DFT results

180° domain boundary on (31-40) in wurtzite GaN, an IDB* broken by a kink at every 3.5 cells, which steps forward by shifting these kinks along, with both directions across the polar axis strained by -4% by r2SCAN+rVV10 (remark: not checked against measurements; small changes of the gap are unreliable) → calculated VBM–CBM gap (of a single domain, on the supercell's k-mesh) 2.4 eV, calculated VBM–CBM gap (with the walls, on the supercell's k-mesh) 2.5 eV, valence band maximum relative to that of a single domain -0.02 eV, conduction band minimum relative to that of a single domain 0.08 eV
monoclinic (P21/c) Hf0.5Zr0.5O2 with Lu on 6.25% of the cation sites and compensating vacancies on 1.56% of the O sites, clamped to the polar phase's (111) plane at +2% biaxial strain, in its own lowest orientation, one quasi-random Hf15Zr15Lu2O63 cell by HSE06 on r2SCAN+rVV10 geometries (remark: not checked against measurements) → calculated VBM–CBM gap (counting any defect levels) 5.0 eV
wz-AlN with B on 16.7% of all cation sites, ordered into alternate cation layers along c, Al40B8N48 cell at zero stress, uniform ferroelectric switching through the h-BN-like structure by HSE06 on r2SCAN+rVV10 geometries → calculated VBM–CBM gap (at the transition state) 4.1 eV
Gd-doped wurtzite AlN with Gd on 33.3% of cation sites, (0001) film under +1% biaxial strain, one quasirandom Al32Gd16N48 supercell, lowest of the unconstrained polarization-reversal paths found, 48 f.u. reversed by HSE06 on r2SCAN+rVV10 geometries (remark: 4f levels left out) → calculated VBM–CBM gap (at the transition state) 3.4 eV